Compound & Symmetry & Case & Functional & Remark & Result & measured \\
\hline
CaLaPt4Sn2 & #187 & Pb dopant on a Sn site, on 1 of 8 sublattice sites & HSE06 & - & DOS within ~0.4 eV of EF 0.417 states/eV per atom & - \\
platinum & - & (111)-oriented slab, ≈9 Å thick, Pt → Pd substitution at the outermost Pt sites & PBEsol & - & E_vac − EF 5.3 eV & - \\
CCoMgY2 & #123 & Mn dopant on a Co site, on 1 of 6 sublattice sites & r²SCAN & - & DOS within ~0.4 eV of EF 0.507 states/eV per atom & - \\
SnGe6STe6 & Cm & neutral Ge vacancy (site 3 of 6), 42-atom cell & r²SCAN & - & calculated largest gap near EF 0.483 eV; calculated E_LUMO − E_HOMO 0.000 eV & - \\
CoNiP & #129 & - & PBEsol & - & atomic volume 11 Å3/atom & - \\
manganese monoselenide & #194 & (11-20) slab, 5.6 Å thick film & PBEsol & not the ground state & calculated bandgap 0.0 eV & bulk MnSe (NaCl type, Fm-3m): band gap 2.5 eV \\
AsIn6Sb5 & #38 & neutral antisite In on the Sb sublattice (next to 6 In and 2 Sb), supercell of 24 atoms & PBEsol & - & DOS within ~0.4 eV of EF 0.392 states/eV per atom & - \\
BaIrGa2 & P63/mmc & - & SevenNet-l3i5 (machine-learned potential) & - & single-crystal elastic constant C44 18.56 GPa; ν_VRH 0.361; polycrystalline P-wave velocity 3.725 km s⁻¹; aggregate shear-wave velocity VS 1.736 km s⁻¹; θD^el 201.8 K & - \\